bare (10-10) β-Si<sub>3</sub>N<sub>4</sub>, surface Si atom (bonded to 3 N, and to N of the adsorbate; 0.3 Å above the adsorbate-free surface's top heavy atom) beside intact adsorbed HNMe2, adsorbed at a surface density of 0.76 × 10¹⁴ per cm² / HSE06 ΔSCF on r²SCAN+rVV10 geometries (remark: its lab check passed, but had no case like this; a bond of the surface opens) / binding energy E<sub>b</sub> of the silicon 2p3/2 level with respect to the vacuum level of the surface without adsorbates (calibrated to one measured line): 108.10 eV / Si 2p3/2 CLS relative to the substrate component: 0.66 eV
the aqueous cleavage of the Si-N bond of Si(NH2)3-NH2 (a cluster model of silicon nitride) by HF2⁻, 6 further explicit waters, etchant at 1 mol/L, an alternative to the lowest path found, associative path / r²SCAN-D4/SMD//B3LYP-D4 (remark: this method missed its lab check; ωB97M-V's Si-N barriers are far below those from measured etch rates) / Gibbs free energy barrier at 25 °C (largest rise from the reactants or any preceding minimum): 26.4 kJ mol⁻¹
Cu(111) (clean surface), surface Cu atom (bonded to 9 Cu, and to C of the adsorbate; 0.1 Å above the adsorbate-free surface's top heavy atom) beside intact adsorbed (1,3-cyclohexadiene)(methylcyclopentadienyl)iridium, adsorbed at a surface density of 0.67 × 10¹⁴ per cm² / RPBE ΔSCF on r²SCAN+rVV10 geometries (remark: its lab check passed, but had no case like this; partly dissociated, with a bond stretched by over 18%) / Cu 2p3/2 core-level binding energy (CLBE, Fermi-level reference, aligned to one measured peak): 932.68 eV / Cu 2p3/2 CLS relative to the substrate component: -0.13 eV
zinc-blende InAs (space group F-43m), V on In's site, neutral, 2 unpaired electrons, 1e20 defects/cm³ / PBEsol (partly with r²SCAN force constants) + T-matrix and Boltzmann transport (remark: the same calculation in r2SCAN missed its lab check; leaves out scattering by the defect's spin or reorientation; the host's gap nearly or wholly closes in this functional) / lattice thermal conductivity reduction at 300 K: 29 % / additional thermal resistivity at 300 K: 19 m K/kW
ordered In<sub>0.25</sub>Al<sub>0.75</sub>P (space group P-43m), Mo<sub>Al</sub> defect, ordered alloy / DD-RSH-CAM / emission FWHM at 300 K for electron capture in charge state +1: 0.28 eV
an extra Be atom in amorphous Ta50C25N25, relaxed from the largest voids, mean over sites / RPBE on r²SCAN geometries (remark: the same calculation in r2SCAN missed its lab check; a learned potential made the glass; the glass settled further at some sites; an estimate, as the glass settled further at some sites; single hops understate the barrier to diffusion) / transition-state solution energy for the easiest hop, relative to bulk beryllium: 1.02 eV
pristine GaN (10-10) facet, C atom (in C3H7O; bonded to 3 H and C; C-C 1.52 Å) of reacted iPrOH (split into C3H7O (on Ga) and H (on N)), adsorbed at a surface density of 1.01 × 10¹⁴ per cm² / r²SCAN ΔSCF on r²SCAN+rVV10 geometries (remark: its lab check passed, but had no case like this; other products may be lower) / binding energy E<sub>b</sub> of the carbon 1s level with respect to the vacuum level of the surface without adsorbates (calibrated to one measured line): 289.29 eV
α-Ga2O3 (R-3c) with Hf on 1.56% of the Ga sites (6.5×10²⁰ cm⁻³), periodic array of neutral dopants, at the undoped r2SCAN lattice, no spin-orbit coupling / LAK on r²SCAN geometries (remark: not checked against measurements) / number of conduction electrons per impurity atom: 1